Simulation summary

formula & case & method & remark & ΔH_diss(298 K) of the bond [kJ/mol] \\
\hline
gas-phase reaction HfEt(OMe)3 → HfEt(OMe)2 + OMe & - & r2SCAN-D4//PBE0-D3(BJ) & not checked against measurements & 489.1 \\
gas-phase reaction GaMe2(CH2tBu) → GaMe2 + CH2tBu & - & r2SCAN-D4//PBE0-D3(BJ) & not checked against measurements & 278.1 \\
the gas-phase reaction ReI2 → ReI + I & - & ωB97M(2)//PBE0-D3(BJ) & a ground state's spin is unsure & 327.1 \\
gas-phase reaction GeH2(CO) → GeH2 + CO & - & CCSD(T)//PBE0-D3(BJ) & not checked against measurements & 63.5 \\
gas-phase reaction Zr(NMe2)3(hmds) → Zr(NMe2)3 + hmds & hmds: bis(trimethylsilyl)amido & r2SCAN-D4//PBE0-D3(BJ) & not checked against measurements & 428.5 \\
gas-phase reaction SiH(OMe)3 → Si(OMe)3 + H & - & r2SCAN-D4//PBE0-D3(BJ) & - & 384.3 \\
gas-phase reaction GaMe2Br → GaMe2 + Br & - & CCSD(T)//PBE0-D3(BJ) & not checked against measurements & 402.7 \\
gas-phase reaction YCl3(py) → YCl3 + pyridine & py: pyridine & ωB97M(2)//PBE0-D3(BJ) & not checked against measurements & 161.1 \\